First-principles data

Formula & Symmetry & System & Theory & Remark & Result \\
\hline
gaseous Ru(cod)(acac)2 & - & from the crystal with space group P21/c, 4 formula units per primitive cell & rev-vdW-DF2 & - & μ 1.41 D; mean r(Ru–O) 2.072 angstrom; mean r(Ru–C) 2.175 angstrom \\
amorphous HfO2 with 6.7×10¹⁴ OH/cm² & - & reaction O-H* + HfCp(NMe2)3 → O-Hf(C5H5)(NMe2)2* + HNMe2 (HfCp(NMe2)3 = (cyclopentadienyl)tris(dimethylamido)hafnium) at a full inhibitor layer of trimethoxy(propyl)silane (bound by Si(nPr)(OMe)3 + H* → SiC5H13O2* + CH4O; 2.5 per nm²), supercell area 1.19 nm², p_gas = 10 Pa & transition-state theory on rev-vdW-DF2//r2SCAN+rVV10 & not checked against measurements; from a constrained structure, not a true saddle; one patch of a glass that a learned potential made; with estimated vibrations & log k (base 10, k in s⁻¹) for the surface reaction from the adsorbed state at 250 °C -32.9 \\
Mo native oxide, modeled as a-MoO3 with 4.1 OH/nm² & - & HfCl4 adsorbed on a full inhibitor layer of butanethiol (bound by BuSH + OH* → C4H9S* + H2O; 4.1 per nm²), less one molecule per cell,, A = 1.46 nm² per cell & r2SCAN+rVV10 & not checked against measurements; one patch of a glass that a learned potential made & molecular E_ads, negative for exothermic adsorption -1.34 eV \\
GaLi2Rh & F-43m & - & HSE06 & not checked against measurements & ρ₀λ product (constant mean free path approximation) 9.47 ×10⁻¹⁶ Ω m² \\
amorphous InGaZnO_x (In/Ga/Zn molar ratio 5/1/3) & - & O atom (bonded to 4 In; 2.22 Å from the defect) at interstitial H (charge +1; as a hydroxyl; nearest metals In at 2.6 Å, Zn at 2.6 Å, In at 2.6 Å, In at 2.6 Å and In at 2.7 Å) & r²SCAN & not checked against measurements; a learned potential made the glass; without the cell's charged background, about 0.2 eV higher per unit of positive charge; with the core hole its sign may differ & O 1s BE shift (initial state only) vs. mean O BE of the defect-free film -0.31 eV; ΔEB(O 1s, initial state) with respect to the same site in the defect-free cell 0.17 eV \\
(131)-oriented scandium monosilicide surface & Cmcm & outer planes as cut: Sc/Sc/Si2/Sc at depths of 0.0/1.4/1.7/2.1 Å, axes: 4.0 × 9.9 × 3.7 Å & optB88-vdW//rev-vdW-DF2 & not checked against measurements & surface energy σ (at mid-range chemical potentials) 2.06 J/m² \\
atomic O adlayer on Si-terminated C49-TiSi2(021) (a < c < b) & - & in-plane cell area 1.36 nm² & rev-vdW-DF2 & lies above a mixture of thinner and denser layers in rev-vdW-DF2 & φ (coverage 5.9 nm⁻²) 5.39 eV; mean net charge per adsorbate from Bader analysis, coverage 5.9 per nm² -1.45 e; φ (coverage 7.4 nm⁻²) 5.36 eV; mean net charge per adsorbate from Bader analysis, coverage 7.4 per nm² -1.48 e \\
Al-doped Σ5 (001) twist grain boundary of fcc Ir & - & solute in place of Ir, solute density per area 1.35 nm⁻² & LAK + Landauer transport & the same calculation in r2SCAN missed its lab check on pure metals' clean boundaries; may not be converged & ΔγGB (specific resistance change from the clean GB) 0.050 fΩ m²; specific resistance 0.674 fΩ m²; average probability of electron reflection 57.3 %; Landauer–Büttiker conductance per unit area 0.8505 ×10¹⁵ S/m² \\
aqueous cleavage of the P-O bond of [P(O)(OH)2-OP(O)2(OH)]⁻ by water & - & 3 further explicit waters, in pure water, an alternative to the lowest path found, dissociative path & LC-ωPBE-D3(BJ)/SMD//B3LYP-D4 & this method missed its lab check; rough, as a constrained structure stands in for a saddle & Gibbs free energy barrier at 25 °C (largest rise from the reactants or any preceding minimum) 133.7 kJ mol⁻¹ \\
bare (111) slab of bixbyite-phase In2O3 & - & S atom (in C2H5S; bonded to C, and to 2 In of the surface) of reacted EtSH (split into C2H5S (on In) and H (on O)), areal coverage of 0.56 per square nanometer & HSE06 ΔSCF on r2SCAN+rVV10 geometries & its lab check passed, but had no case like this; other products may be lower & S 2p3/2 XPS binding energy referred to the vacuum level of the surface before adsorption and calibrated to a single measured peak 167.04 eV \\
free pair of neutral magnesium and gallium atoms & - & lowest-energy state found, separate α and β spatial orbitals & scalar-relativistic r2SCAN & - & N↑ − N↓ at 1.2 Å separation 3; N↑ − N↓ at 1.3 Å separation 3; N↑ − N↓ at 1.4 Å separation 3; N↑ − N↓ at 1.5 Å separation 3; N↑ − N↓ at 1.6 Å separation 3; N↑ − N↓ at 1.8 Å separation 3 \\
gas-phase dissociative ionization e⁻ + CH2=C=O → CHCO⁺ + H + 2 e⁻ & - & parent molecule: ketene & CCSD(T)//ωB97X-D3(BJ) & - & thermochemical reaction threshold ΔE(0 K) 14.44 eV \\
a free-standing (-201) film of 2 cation layers cut from θ (C2/m) Al2O3 & - & indexed on a 11.8 × 2.9 × 5.6 Å cell, bare & r2SCAN+rVV10 & not checked against measurements; the film left that phase as it relaxed, and what it became depends on the search & ⟨d_bond⟩ in cation layer 1 from the higher-E_vac face 1.808 angstrom; ⟨d_bond⟩ in cation layer 2 from the higher-E_vac face 1.828 angstrom \\
V_O + F near the interface of a-Al2O3 on a-InGaZnO4 & - & z = 1.4 Å into amorphous Al2O3, with z = 0 at interface 2 & HSE06 & one site in one model; a nearby site is lower; a lower state of another sort isn't counted; a lower structure may be missing; not checked against measurements & dissociation energy for release of a free F atom, EF = E_VBM of a-InGaZnO4 2.89 eV; binding energy of F relative to a free F atom (positive if bound), Fermi level at midgap of amorphous InGaZnO4 4.21 eV; dissociation energy for release of a free F atom, EF = E_CBM of a-InGaZnO4 5.52 eV \\
wurtzite Al0.75Sc0.25N doped with 8.33% La on the cation sites & - & (0001)-oriented film at +2% biaxial strain, single Al32Sc12La4N48 special quasirandom structure, monodomain & LDA & not checked against measurements & e33 3.13 C/m2; e31 -0.70 C/m2; e15 -0.34 C/m2; effective thin-film piezoelectric coefficient e31,f -2.84 C/m2 \\
Nb3Te4 & P63/m & r2SCAN structure & PBEsol + Boltzmann transport with a constant relaxation time & the same calculation in r2SCAN missed its lab check on Hall coefficients for a constant mean free path; without dispersion, so weakly bound layers or chains may lie too far apart; a component's sign depends on the scattering that is assumed; so anisotropic that a polycrystal's value can lie far from the mean & ordinary low-field Hall coefficient RH for B ∥ a at 295 K (negative for electrons) -8.95 ×10⁻¹⁰ m³/C; initial slope dρ_H/dB of the ordinary Hall resistivity at 295 K for B ∥ c (negative if electron-like) 97.7 ×10⁻¹⁰ m³/C; 295 K ordinary Hall coeff. (low field, avg. over directions, − for electrons, + for holes) 26.6 ×10⁻¹⁰ m³/C \\
amorphous InGaZnO4 of low density (5.24 g/cm³) & - & H atom (of a hydroxyl; nearest O at 0.982 and 2.01 Å; its O has Ga at 1.86 Å (which has 4 O), Zn at 1.92 Å (4 O)) at interstitial H (charge +1; as a hydroxyl; nearest metals Ga at 2.4 Å, Zn at 2.4 Å, In at 3.1 Å, Ga at 3.3 Å and Ga at 3.3 Å) & r²SCAN & such values missed their lab check, which had only other elements; a learned potential made the glass & ²H quadrupole coupling constant C_Q 0.244 MHz; asymmetry parameter of the nuclear quadrupole interaction 0.10 \\
[Fe(H2O)6]³⁺(aq) + SO3²⁻(aq) ⇌ [Fe(SO3)(H2O)5]⁺(aq) + H2O & - & ligand, in any protonation state: sulfite & PBE0-D3(BJ)/SMD//B3LYP-D4 with no outer waters & the same calculation in ωB97M-V/SMD missed its lab check; the method's mean absolute error on like measurements is 8.8 log units & common logarithm of the equilibrium binding constant at 25 °C 30.8 \\
(101)-oriented alpha-cristobalite SiO2 with 4.9 Q3 Si-OH surface sites per nm² & - & band of the Hf-O stretch of OH bonded to Hf (one mode per cell) at the reacting site after the step O-HfCl3* + H2O → O-HfCl2(OH)* + HCl (earlier: HfCl4 binds at O-H and loses Cl as HCl), in-plane cell area of 1.6 nm² & r2SCAN+rVV10 & the product may have lower forms; less sure, as it couples to atoms that were held & weight of the assigned motion in the band 73 % \\
β-Si3N4(0001) with 6.0 surface NH2 and 6.0 surface NH species per square nanometre & - & reaction Hf-N-H* + WF6 → Hf-N-WF5* + HF (next cycle's ligand exchange; following N-H* + HfCl4 → N-HfCl3* + HCl and then N-HfCl3* + NH3 → N-HfCl2(NH2)* + HCl and then N-HfCl2(NH2)* + NH3 → N-HfCl(NH2)2* + HCl and then N-HfCl(NH2)2* + NH3 → N-Hf(NH2)3* + HCl; the grafted Hf is bonded to one N and two NH2 of the surface), A = 1.50 nm² per surface cell & rev-vdW-DF2//r2SCAN+rVV10 & r2SCAN+rVV10 missed its lab check on barriers; other bonds change too & Ea from an intermediate 0.83 eV; transition-state energy relative to the separated reactants -1.27 eV; Eb,rev from an intermediate state 0.87 eV \\
orthorhombic Pca2_1 ZrO2 doped with Ge on 3.12% of the cation sites, with uncompensated vacancies on 1.56% of the O sites & - & mechanically free, single Zr31GeO63 SQS, monodomain, long axis as 1, polarization as 3, sign of P taken from the fluorite reference & r2SCAN+rVV10 & not checked against measurements & stiffness coefficient C44 84 GPa; stiffness coefficient C55 82 GPa; stiffness coefficient C66 114 GPa \\
bare TiN(111), ending in Ti & - & surface area of 0.93 nm² per cell & RPBE//r2SCAN+rVV10 & its electronic state is in doubt & work function Φ 4.35 eV \\
elementary step Al(iPr-MeAMD)Cl2* → AlCl2* + iPr-MeAMD* over NiAl(110) with mixed Al/Ni termination & - & iPr-amd: N,N'-diisopropylacetamidinate & optB88-vdW//rev-vdW-DF2 & this method puts whole depositions too far uphill & reaction energy with each species adsorbed separately 0.24 eV \\
interstitial H near the interface of Si3N4 on the polar faces of Al0.25Ga0.75N & - & 5.8 Å into the Al0.25Ga0.75N from interface 2, the N face, (000-1), of Al0.25Ga0.75N against Si3N4, bonded to 1 N at charge +1, bonded to 3 Al at charge -1 & r²SCAN & one site in one model; one charge is only metastable; the H stays a proton, with its electrons on the stack's own atoms; the same calculation in HSE06 missed its lab check & trap energy ET − EV for the +1/0 transition, with respect to the Al0.25Ga0.75N valence band 3.95 eV \\